We ran PBE+U on tetragonal Gd₂CuAl₁₂ (P4/nbm) and found that its computed band gap on the k-point mesh, which may exceed the true gap (0 if below 0.1 eV) is 0.00 eV.
When monoclinic CdMnSi₂O₆ (C2/c) is calculated with DFT-r2SCAN, the computed band gap on the k-point mesh, which may exceed the true gap (0 if below 0.1 eV) is 2.02 eV.
We ran DFT-PBE on HoCoGe (Pnma) (remark: 4f levels left out) and found that its computed band gap on the k-point mesh, which may exceed the true gap (0 if below 0.1 eV) is 0.00 eV.
When Ca₂CoOsO₆ double perovskite is calculated with DFT-r2SCAN, the computed band gap on the k-point mesh, which may exceed the true gap (0 if below 0.1 eV) is 0.00 eV.
When orthorhombic Re₂Co₃B₃C₂ (Imm2) is calculated with DFT-PBE, the computed band gap on the k-point mesh, which may exceed the true gap (0 if below 0.1 eV) is 0.00 eV.
When orthorhombic NaCuCoO₂ (Pnma) is calculated with DFT-r2SCAN, the computed band gap on the k-point mesh, which may exceed the true gap (0 if below 0.1 eV) is 0.00 eV.
When orthorhombic Rb₂CrMnF₁₀ (Pmc2₁) is calculated with PBE+U, the computed band gap on the k-point mesh, which may exceed the true gap (0 if below 0.1 eV) is 1.92 eV.
When Lu2Ni12As7 (P-6) is calculated with DFT-PBE, the computed band gap on the k-point mesh, which may exceed the true gap (0 if below 0.1 eV) is 0.00 eV.
We ran PBE+U on EuCoSn3 (Cmmm) and found that its computed band gap on the k-point mesh, which may exceed the true gap (0 if below 0.1 eV) is 0.00 eV.
When tetragonal Na₂MnSiO₅ (P4/nmm) is calculated with PBE+U, the computed band gap on the k-point mesh, which may exceed the true gap (0 if below 0.1 eV) is 1.09 eV.
We ran DFT-PBE on Mn2TlSb2 (Iba2) and found that its computed band gap on the k-point mesh, which may exceed the true gap (0 if below 0.1 eV) is 0.00 eV.
We ran DFT-PBE on orthorhombic ZrMoMn (Amm2) and found that its computed band gap on the k-point mesh, which may exceed the true gap (0 if below 0.1 eV) is 0.00 eV.
We ran PBE+U on orthorhombic Rb₂Li₃FeO₄ (Ibam) and found that its computed band gap on the k-point mesh, which may exceed the true gap (0 if below 0.1 eV) is 2.82 eV.
We ran DFT-PBE on CaNi9Ag2 (P63/mmc) and found that its computed band gap on the k-point mesh, which may exceed the true gap (0 if below 0.1 eV) is 0.00 eV.
When triclinic Sr₂Co₂VF₁₂ (P-1) is calculated with PBE+U, the computed band gap on the k-point mesh, which may exceed the true gap (0 if below 0.1 eV) is 1.26 eV.
We ran PBE+U on tetragonal Gd₂Ag₂Pb (P4/mbm) and found that its computed band gap on the k-point mesh, which may exceed the true gap (0 if below 0.1 eV) is 0.00 eV.
When monoclinic BiMn₅Co₂O₁₂ (C2/m) is calculated with DFT-r2SCAN, the computed band gap on the k-point mesh, which may exceed the true gap (0 if below 0.1 eV) is 0.00 eV.
We ran DFT-PBE on tetragonal PrCo₄B₄ (P4₂/n) (remark: 4f levels left out) and found that its computed band gap on the k-point mesh, which may exceed the true gap (0 if below 0.1 eV) is 0.00 eV.
We ran DFT-r2SCAN on Co2VAsO7 (Cm) and found that its computed band gap on the k-point mesh, which may exceed the true gap (0 if below 0.1 eV) is 1.23 eV.
When orthorhombic LiFeZrO₄ (Imma) is calculated with DFT-r2SCAN, the computed band gap on the k-point mesh, which may exceed the true gap (0 if below 0.1 eV) is 1.29 eV.
We ran DFT-r2SCAN on triclinic Cr₂CoV₆O₁₈ (P-1) and found that its computed band gap on the k-point mesh, which may exceed the true gap (0 if below 0.1 eV) is 0.68 eV.
We ran DFT-PBE on hexagonal CaFe₂AlC₃ (P6₃/mmc) and found that its computed band gap on the k-point mesh, which may exceed the true gap (0 if below 0.1 eV) is 0.00 eV.
When monoclinic LiFeSi₂O₆ (C2/c) is calculated with PBE+U, the computed band gap on the k-point mesh, which may exceed the true gap (0 if below 0.1 eV) is 3.05 eV.
When monoclinic NaCrSn₂O₆ (C2/c) is calculated with PBE+U, the computed band gap on the k-point mesh, which may exceed the true gap (0 if below 0.1 eV) is 1.87 eV.
When triclinic Li₄Fe₃O₆ (P1) is calculated with DFT-r2SCAN, the computed band gap on the k-point mesh, which may exceed the true gap (0 if below 0.1 eV) is 0.52 eV.
When YNiSnSb (I-42d) is calculated with DFT-PBE, the computed band gap on the k-point mesh, which may exceed the true gap (0 if below 0.1 eV) is 0.00 eV.
We ran DFT-PBE on LuDy2Fe4Ge4 (Immm) (remark: 4f levels left out) and found that its computed band gap on the k-point mesh, which may exceed the true gap (0 if below 0.1 eV) is 0.00 eV.
We ran DFT-PBE on orthorhombic TiCr₆Sn₆ (Cmmm) and found that its computed band gap on the k-point mesh, which may exceed the true gap (0 if below 0.1 eV) is 0.00 eV.
When CaMn3Pt4O12 (Immm) is calculated with DFT-r2SCAN, the computed band gap on the k-point mesh, which may exceed the true gap (0 if below 0.1 eV) is 0.00 eV.
We ran PBE+U on Li3Mn2F7 (C2/c) and found that its computed band gap on the k-point mesh, which may exceed the true gap (0 if below 0.1 eV) is 4.33 eV.
When HgCo5F12 (Cmmm) is calculated with PBE+U, the computed band gap on the k-point mesh, which may exceed the true gap (0 if below 0.1 eV) is 1.93 eV.
When orthorhombic EuMn₂Fe₂Ge₂ (Pmn2₁) is calculated with PBE+U, the computed band gap on the k-point mesh, which may exceed the true gap (0 if below 0.1 eV) is 0.00 eV.